Simulation summary

1. C12H10Ho2O16 [P-1]: r²SCAN+rVV10 shifted to the HSE06 gap refractive index at long wavelengths 1.73, electronic permittivity 2.99, refractive index at 589 nm 1.76, birefringence at long wavelengths 0.192, birefringence at 589 nm 0.217, Abbe number 31
2. C2CaNiO6 [R-3]: r²SCAN+U shifted to the HSE06 gap refractive index at long wavelengths 1.71, electronic permittivity 2.94, refractive index at 589 nm 1.73, birefringence at long wavelengths 0.193, birefringence at 589 nm 0.204, Abbe number 54
3. C15H10N2S [P-1]: r²SCAN+rVV10 shifted to the HSE06 gap refractive index at long wavelengths 1.94, electronic permittivity 3.75, refractive index at 589 nm 2.04, birefringence at long wavelengths 0.573, birefringence at 589 nm 0.719, Abbe number 11
4. C6H8N4S [C2/c]: r²SCAN+rVV10 shifted to the HSE06 gap refractive index at long wavelengths 1.89, electronic permittivity 3.56, refractive index at 589 nm 1.95, birefringence at long wavelengths 0.497, birefringence at 589 nm 0.579, Abbe number 17
5. BaNi2S4 [P21/m]: r²SCAN shifted to the HSE06 gap refractive index at long wavelengths 2.85, electronic permittivity 8.10, refractive index at 589 nm 3.46, birefringence at long wavelengths 0.312, birefringence at 589 nm 0.797, onset of direct absorption at 1 per μm 2.16 eV
6. CoLi8N3 [C2/m]: r²SCAN shifted to the HSE06 gap refractive index at long wavelengths 2.49, electronic permittivity 6.18, refractive index at 589 nm 2.81, birefringence at long wavelengths 0.340, birefringence at 589 nm 0.315, onset of direct absorption at 1 per μm 1.49 eV
7. C12H23BrO3 [P-1]: r²SCAN+rVV10 shifted to the HSE06 gap refractive index at long wavelengths 1.60, electronic permittivity 2.55, refractive index at 589 nm 1.61, birefringence at long wavelengths 0.066, birefringence at 589 nm 0.072, Abbe number 62
8. BaUSi2O8 [Cmcm]: r²SCAN shifted to the HSE06 gap refractive index at long wavelengths 1.73, electronic permittivity 2.99, refractive index at 589 nm 1.75, birefringence at long wavelengths 0.093, birefringence at 589 nm 0.092, Abbe number 48
9. CaCs2S4Sn2 [C2/m]: r²SCAN+rVV10 shifted to the HSE06 gap refractive index at long wavelengths 2.38, electronic permittivity 5.65, refractive index at 589 nm 2.66, birefringence at long wavelengths 0.137, birefringence at 589 nm 0.206, onset of direct absorption at 1 per μm 1.96 eV
10. O12P4Sn [Pbcn]: r²SCAN shifted to the HSE06 gap refractive index at long wavelengths 1.56, electronic permittivity 2.44, refractive index at 589 nm 1.57, birefringence at long wavelengths 0.026, birefringence at 589 nm 0.027, Abbe number 70
11. Bi14O24Se [P1]: r²SCAN shifted to the HSE06 gap refractive index at long wavelengths 2.25, electronic permittivity 5.04, refractive index at 589 nm 2.33, birefringence at long wavelengths 0.010, birefringence at 589 nm 0.010, Abbe number 19
12. LiAg2PaS4 [P2/m]: r²SCAN shifted to the HSE06 gap refractive index at long wavelengths 2.78, electronic permittivity 7.73, refractive index at 589 nm 3.28, birefringence at long wavelengths 0.316, birefringence at 589 nm 0.502, onset of direct absorption at 1 per μm 1.84 eV
13. Cl18Cs2Nb6Pb [R-3]: r²SCAN+rVV10 shifted to the HSE06 gap refractive index at long wavelengths 2.49, electronic permittivity 6.22, refractive index at 589 nm 2.02, birefringence at long wavelengths 0.010, birefringence at 589 nm 0.081, onset of direct absorption at 1 per μm 1.62 eV
14. F6FrMo [Immm]: r²SCAN+U shifted to the HSE06 gap refractive index at long wavelengths 1.39, electronic permittivity 1.94, refractive index at 589 nm 1.41, birefringence at long wavelengths 0.009, birefringence at 589 nm 0.008, onset of direct absorption at 1 per μm 5.68 eV
15. HgAu2Se2 [C2/m]: r²SCAN+rVV10 shifted to the HSE06 gap refractive index at long wavelengths 3.01, electronic permittivity 9.06, refractive index at 589 nm 3.62, birefringence at long wavelengths 0.350, birefringence at 589 nm 0.985, onset of direct absorption at 1 per μm 2.07 eV
16. F6HgK3 [P21/c]: r²SCAN shifted to the HSE06 gap refractive index at long wavelengths 1.57, electronic permittivity 2.45, refractive index at 589 nm 1.60, birefringence at long wavelengths 0.105, birefringence at 589 nm 0.154, onset of direct absorption at 1 per μm 1.56 eV